- InGaZnO4 (amorphous, quench rate = 270 K/ps), O atom (bonded to 3 In and 1 Zn; 3.13 Å from the defect) at an O vacancy (charge 0; the missing O was bonded to 2 In and 1 Ga; nearest metals Ga at 1.1 Å, In at 2.0 Å, In at 3.0 Å, Zn at 3.2 Å and In at 3.6 Å): r2SCAN meta-GGA (remark: such values missed their lab check; a learned potential made the glass; includes a lasting rearrangement of the glass) C_Q (e²qQ/h) of ¹⁷O -2.78 MHz, quadrupolar asymmetry parameter ηQ 0.80